Pd2CuSn (P4/mmm, No. 123) by DFT (PBEsol) (remark: without LO-TO splitting) -> highest-frequency Γ mode without LO–TO splitting 208 cm-1
Ta5NbC3 (P31m, No. 157) by DFT (PBEsol) -> minimum optical phonon frequency ω_min at the Γ point (imaginary modes negative) 131.0 cm-1
Sc6Ru4CuAu (I4/mmm, No. 139), +3% shear strain between [100] and [001] by r2SCAN meta-GGA -> average nearest-neighbour interatomic distance 2.724 Å, d_min(Cu–first shell) 2.846 Å, distance from copper to the furthest atom in its first coordination sphere 3.253 Å
MnCu4In (F-43m, No. 216), spins up-up-down-down by DFT-LDA (remark: doubtful) -> energy relative to the ferromagnetically initialized state 48.57 meV per Mn atom
Re5Fe (Cmmm) by DFT (PBEsol) (remark: without LO-TO splitting) -> highest-frequency Γ mode without LO–TO splitting 220 cm-1
La3Cu (Pnma) by PET-OMat-S (machine-learned potential) -> volume per atom 31.2 Å³/atom
In8As3Sb5 (C222, No. 21), -0.8% uniaxial strain along [100] by r2SCAN meta-GGA -> volume per atom 25.7 Å³/atom
Cs3MoO3H3 (R3, No. 146) by r2SCAN0 -> calculated bandgap 5.10 eV
YScIn2N4 (I-4m2, No. 119) by PET-MAD-S 1.6 (machine-learned potential) -> bulk elastic modulus 185 GPa
FeNb2S6 (Cm, No. 8), +1.6% uniaxial strain along [010] by vdW-DF-C09 -> conduction-band effective mass 0.51 m_e
Cr3Co4 (I4/mmm, No. 139) by DFT (PBEsol) (remark: doubtful: it relaxed to a cell whose proportions differ from the given one's by over 8%) -> net spin moment 0.73 μB/atom
Pd4CuIn (F-43m, No. 216) by r2SCAN meta-GGA -> volume per atom 16.4 Å³/atom
C5FeO5 (C2/c, No. 15), -1.2% biaxial strain in the (100) plane by r2SCAN+D3(BJ) -> conduction-band effective mass 3.76 m_e
Fe2P-type Pd2Ge by HSE06 hybrid DFT -> formation energy from the elements -0.73 eV atom⁻¹
Mg2SiO4 (I-42d, No. 122) by DFT (PBEsol) -> lattice parameter a 6.944 Å, c lattice constant 6.380 Å, ρ_calc 3.038 g/cm³, average nearest-neighbour interatomic distance 1.742 Å; vs observed: Mg2SiO4 (forsterite, Pnma): density 3.22 g/cm³ (specific gravity)
ZrGeO4 (P-4m2, No. 115) by r2SCAN meta-GGA -> ρ_calc 5.910 g/cm³, average nearest-neighbour interatomic distance 1.943 Å, lattice parameter a 3.432 Å, c lattice constant 5.437 Å, average of the 4 shortest interatomic distances from the Zr site 1.979 Å